First-principles data

When beta-SnWO₄ is calculated with r2SCAN meta-GGA, the mean Bader effective charge Q_B of Sn is 1.57 e, the mean Bader effective charge Q_B of W is 2.95 e and the mean Bader effective charge Q_B of O is -1.13 e.

When HfGa3Al2 in Cmmm is calculated with r2SCAN meta-GGA, the mean Bader effective charge Q_B of Hf is 1.16 e, the mean Bader effective charge Q_B of Ga is -0.76 e and the mean Bader effective charge Q_B of Al is 0.56 e.

We ran r2SCAN meta-GGA on tetragonal Ti₂TaCo in P4/mmm and found that its mean Bader effective charge Q_B of Ti is 1.13 e, its mean Bader effective charge Q_B of Ta is -0.87 e and its mean Bader effective charge Q_B of Co is -1.39 e.

We ran r2SCAN+rVV10 on CsNaBr2 in P4/nmm and found that its mean Bader effective charge Q_B of Cs is 0.85 e, its mean Bader effective charge Q_B of Na is 0.86 e and its mean Bader effective charge Q_B of Br is -0.86 e.

When monoclinic KNpN₂ in C2/m is calculated with r2SCAN meta-GGA, the mean Bader effective charge Q_B of K is 0.78 e, the mean Bader effective charge Q_B of Np is 2.18 e and the mean Bader effective charge Q_B of N is -1.48 e.

When monoclinic V₅Al₂H₂ in C2/m is calculated with r2SCAN meta-GGA, the mean Bader effective charge Q_B of V is 0.32 e, the mean Bader effective charge Q_B of Al is -0.08 e and the mean Bader effective charge Q_B of H is -0.71 e.

We ran r2SCAN+rVV10 on MnC12N4H8Se2Cl2 in P-1 and found that its mean Bader effective charge Q_B of Mn is 1.46 e, its mean Bader effective charge Q_B of C is 0.17 e, its mean Bader effective charge Q_B of N is -1.21 e, its mean Bader effective charge Q_B of H is 0.08 e, its mean Bader effective charge Q_B of Se is 1.10 e and its mean Bader effective charge Q_B of Cl is -0.74 e.

We ran r2SCAN+rVV10 on CsK2BS3 in Pmmn and found that its mean Bader effective charge Q_B of Cs is 0.82 e, its mean Bader effective charge Q_B of K is 0.80 e, its mean Bader effective charge Q_B of B is 1.74 e and its mean Bader effective charge Q_B of S is -1.39 e.

We ran r2SCAN meta-GGA on tetragonal Cr₂Pt₉Au in P4/mmm and found that its mean Bader effective charge Q_B of Cr is 1.21 e, its mean Bader effective charge Q_B of Pt is -0.27 e and its mean Bader effective charge Q_B of Au is 0.03 e.

When monoclinic BiMn₂GaS₆ in P2₁/m is calculated with r2SCAN meta-GGA, the mean Bader effective charge Q_B of Bi is 1.32 e, the mean Bader effective charge Q_B of Mn is 1.34 e, the mean Bader effective charge Q_B of Ga is 1.32 e and the mean Bader effective charge Q_B of S is -0.89 e.

When orthorhombic UNiRuPt in Pmmm is calculated with r2SCAN meta-GGA, the mean Bader effective charge Q_B of U is 1.40 e, the mean Bader effective charge Q_B of Ni is -0.09 e, the mean Bader effective charge Q_B of Ru is -0.37 e and the mean Bader effective charge Q_B of Pt is -0.94 e.

When tetragonal ScTiCo in P4/nmm is calculated with r2SCAN meta-GGA, the mean Bader effective charge Q_B of Sc is 1.39 e, the mean Bader effective charge Q_B of Ti is 0.99 e and the mean Bader effective charge Q_B of Co is -2.37 e.